Crystal	Space group	System	Method	Remark	m_e* [mₑ]	experiment
LuYAl2O6	Imm2, #44	-	PBE	-	0.79	-
ordered Sn0.75Ge0.25O2	Cmmm, #65	-2% uniaxial deformation along [001]	PBE	-	0.18	-
Mg2Zn3S4Se	R3m, #160	(0001)-plane biaxial strain: +4.5%	mBJ	-	0.28	-
Ga6AlP3As4	R3m, #160	-1.5% uniaxial deformation along [11-20]	r2SCAN	-	0.20	-
KSrCO3F	P-6m2, #187	(0001)-plane biaxial strain: -1%	PBE	-	0.61	-
Ta3VO10	Pm, #6	-	LDA+U	-	1.98	-
Ga3AlPAs3	Cm, #8	biaxially strained by +2.4% in the (010) plane, cell otherwise fixed	PBEsol+D3	-	0.05	-
Sn2GeSe6	-	sheet	LDA	-	0.29	-
In5AlP6	Cm, #8	-1.5% uniaxial deformation along [001]	r2SCAN	-	0.11	-
ordered Si0.5Ge0.5	Pm, #6	-	PBE	doubtful: the gap is so narrow that the bands may be inverted	0.14	-
BaTiO3 (barium metatitanate)	Amm2, #38	biaxially strained by +1.5% in the (010) plane, cell otherwise fixed	GLLB-SC	-	0.97	BaTiO3 (P4mm): electron mass 6.5 m_e (n-type)
Au2BiSbS4	Cc, #9	+1.5% uniaxial deformation along [001]	PBE	doubtful: the cell may not be fully relaxed	0.86	-
InAl2GaP3Sb	P1, #1	-	vdW-DF-cx	-	0.14	-
ScBiAl2O6	R3, #146	-	PBEsol	-	0.58	-
AgHgAsS3	Cc	-	r2SCAN	-	0.64	-
β-stannous selenide	-	(010)-plane biaxial strain: +1.5%	LAK	doubtful	0.22	-
Ba2TiSnO6	P4/mmm, #123	+1.2% uniaxial deformation along [001]	PBE	-	0.29	-
ZrGeO4	I41/a	-	PBEsol	-	0.86	-
Mg3Zn5S7Se	P3m1, #156	-	PW91	-	0.20	-
Sn2AsPCl2	-	atomically thin sheet	r²SCAN+SOC	-	0.12	-
InGa4Al3N8	Cm, #8	+3% uniaxial deformation along [001]	PBE	-	0.19	-
In3ScAl2N6	P31m, #157	-	PBEsol	-	0.19	-
Cd2SnSiO6	R3, #146	(10-10)-plane biaxial strain: -2.4%	AM05	-	0.22	-
Sc2GeSiO7	Cm, #8	-	r²SCAN+D3(BJ)-ATM	-	2.17	-